mBJ gives orthorhombic InAl<sub>2</sub>PAs<sub>2</sub> (Imm2) a directional harmonic mean hole mass ⟨1/m<sub>h</sub>*⟩⁻¹ of 0.295 m0.
PBEsol predicts that Al5BN6 (R3) (+1% biaxial strain in the (0001) plane) has a directional harmonic mean hole mass ⟨1/m<sub>h</sub>*⟩⁻¹ of 0.675 m0, an energy relative to the unstrained structure of 2.770 meV/atom and a half-trace of the in-plane stress tensor (compression negative) of 4.684 GPa.
LAK gives tetragonal HfZrGe<sub>2</sub>O<sub>8</sub> (I-4) (+3% (100) biaxial strain) a directional harmonic mean hole mass ⟨1/m<sub>h</sub>*⟩⁻¹ of 1.362 m0.
mBJ gives monoclinic MgSe<sub>2</sub>O<sub>5</sub> (C2/c) a directional harmonic mean hole mass ⟨1/m<sub>h</sub>*⟩⁻¹ of 2.056 m0.
PBE gives trigonal LaLuAl<sub>2</sub>O<sub>6</sub> (P-3m1) a directional harmonic mean hole mass ⟨1/m<sub>h</sub>*⟩⁻¹ of 1.780 m0.
PBEsol gives rhombohedral MgZnHf<sub>2</sub>O<sub>6</sub> (R3) (remark: doubtful) a directional harmonic mean hole mass ⟨1/m<sub>h</sub>*⟩⁻¹ of 2.140 m0.
MS2 gives monoclinic TaNb<sub>2</sub>VO<sub>10</sub> (Pm) a directional harmonic mean hole mass ⟨1/m<sub>h</sub>*⟩⁻¹ of 2.477 m0.
PBE gives cubic Li<sub>3</sub>TaSe<sub>2</sub>Te<sub>2</sub> (F-43m) (remark: doubtful) a directional harmonic mean hole mass ⟨1/m<sub>h</sub>*⟩⁻¹ of 1.285 m0.
PW91 predicts that YPb2TaO6 (Amm2) (+3% uniaxial strain along [010]) has a directional harmonic mean hole mass ⟨1/m<sub>h</sub>*⟩⁻¹ of 0.753 m0, an energy relative to the unstrained structure of 4.833 meV/atom and an applied uniaxial stress (σ > 0 for tension) of 3.189 GPa.
PBE gives rhombohedral ScInGa<sub>2</sub>O<sub>6</sub> (R3) (+1.5% (0001) biaxial strain) a directional harmonic mean hole mass ⟨1/m<sub>h</sub>*⟩⁻¹ of 2.012 m0.
TPSS predicts that orthorhombic Sn<sub>3</sub>GeO<sub>8</sub> (Immm) (+1.5% biaxial strain in (100), no Poisson relaxation) has a directional harmonic mean hole mass ⟨1/m<sub>h</sub>*⟩⁻¹ of 1.426 m0.
LDA predicts that boehmite (HAlO<sub>2</sub>) (Cmc2<sub>1</sub>) (-0.8% (010) biaxial strain) has a directional harmonic mean hole mass ⟨1/m<sub>h</sub>*⟩⁻¹ of 1.204 m0, an energy relative to the unstrained structure of 1.288 meV/atom and a half-trace of the in-plane stress tensor (compression negative) of -3.524 GPa.
PBE+D3(BJ) predicts that AuHO (Aem2) (-1.6% biaxial strain in the (100) plane) (remark: doubtful: the gap is so narrow that the bands may be inverted) has a directional harmonic mean hole mass ⟨1/m<sub>h</sub>*⟩⁻¹ of 0.464 m0.
LDA predicts that triclinic Hf<sub>4</sub>SO<sub>7</sub> (P1) ([010] axis strained uniaxially by -2%) (remark: doubtful) has a directional harmonic mean hole mass ⟨1/m<sub>h</sub>*⟩⁻¹ of 1.843 m0.
AM05 predicts that rhombohedral K<sub>4</sub>AlTaCl<sub>12</sub> (R-3m) (+2.4% (10-10) biaxial strain) has a directional harmonic mean hole mass ⟨1/m<sub>h</sub>*⟩⁻¹ of 2.086 m0.
r2SCAN gives cubic perovskite CsGeBr<sub>3</sub> a directional harmonic mean hole mass ⟨1/m<sub>h</sub>*⟩⁻¹ of 0.061 m0.